{"formula": "HfSnO4 (hafnium tin oxide)", "sg": "Cmmm", "case": "-2.4% uniaxial strain along [001]", "xc": "GW (G0W0@PBE)", "computed band gap [eV]": 4.13}
{"formula": "Zr2NbC (zirconium niobium carbide)", "sg": "P6_3/mmc", "xc": "PET-OMat-S (machine-learned potential)", "volume [Å³ per atom]": 17.4}
{"formula": "calcite-type indium borate", "sg": "R-3c", "case": "-1.5% biaxial strain in the (10-10) plane", "xc": "DFT (r2SCAN)", "mean electron mass [electron masses]": 0.45}
{"formula": "Bi2S3 (bismuth sulfide)", "case": "freestanding sheet", "xc": "DFT (PBE)", "hole mass (harmonic mean over directions) [m_e]": 1.021}
{"formula": "Pb3SnTi2O9 (lead tin titanium oxide)", "sg": "Pmm2", "xc": "LDA+U", "mean electron mass [electron masses]": 0.60}
{"formula": "Li2AuGa intermetallic", "sg": "F-43m", "xc": "SCAN", "density of states within about 0.2 eV of the Fermi level [states/eV per atom]": 0.276, "mean Fermi velocity [10⁵ m/s]": 11.00}
{"formula": "As1 Ga4 P1 Sb2", "sg": "I-4", "xc": "DFT (LDA)", "bulk modulus [GPa]": 68}
{"formula": "InAlN2", "sg": "R-3m", "case": "-0.5% biaxial strain in the (0001) plane", "xc": "PBE+SOC", "computed smallest direct gap [eV]": 2.392, "experimental value": "Al0.5In0.5N (alloy, wurtzite, P63mc): optical gap 2.56 eV (film, sputtered on sapphire, degenerate n-type 10^20-10^21 cm-3, Burstein-Moss shifted)"}